Computed values

We ran r²SCAN on BN in the cubic F-43m structure with 6.25% of the N atoms replaced by Se (5.3×10²¹ cm⁻³) (periodic dopants in the neutral charge state, lattice vectors of the r2SCAN-relaxed undoped host) (remark: not checked against measurements) and found that its spin–orbit coupling (SOC) contribution to the Fermi level position above the conduction band bottom for rigid-band filling of the pure host to the same electron density is 0.000 eV. When zinc-doped γ-InSe, R3m, with Zn substituting for 2% of the In atoms (3.4×10²⁰ /cm³) (bulk layered crystal, periodic array of neutral dopants, site beside 3 Se and 1 In (in its layer's lower half, along z), at the undoped r2SCAN+rVV10 lattice, site symmetry 3m) is calculated with r²SCAN on r²SCAN+rVV10 geometries (remark: not checked against measurements; another form is close in energy, and other methods may prefer it), the SOC-induced change in E_VBM − E_F (undoped host, rigid-band approximation, same hole concentration) is 0.012 eV. When hexagonal WSe2 (2H, P63/mmc) with 6.25% Sb occupancy of the Se site (2.0×10²¹ Sb atoms/cm³) (layered bulk crystal, periodically repeated neutral dopants, lattice parameters fixed at the undoped r2SCAN+rVV10 values) is calculated with r²SCAN on r²SCAN+rVV10 geometries (remark: not checked against measurements), the SOC-induced change in E_VBM − E_F (undoped host, rigid-band approximation, same hole concentration) is -0.028 eV. We ran r²SCAN on BN in the cubic F-43m structure with 1.56% of the B atoms replaced by Si (1.3×10²¹ cm⁻³) (periodic dopants in the neutral charge state, lattice vectors of the r2SCAN-relaxed undoped host) (remark: not checked against measurements) and found that its spin–orbit coupling (SOC) contribution to the Fermi level position above the conduction band bottom for rigid-band filling of the pure host to the same electron density is 0.000 eV. When ZnS in the cubic F-43m structure with 6.25% of the Zn atoms replaced by Al (1.6×10²¹ cm⁻³) (periodic dopants in the neutral charge state, lattice vectors of the r2SCAN-relaxed undoped host) is calculated with r²SCAN (remark: not checked against measurements), the spin–orbit coupling (SOC) contribution to the Fermi level position above the conduction band bottom for rigid-band filling of the pure host to the same electron density is 0.000 eV.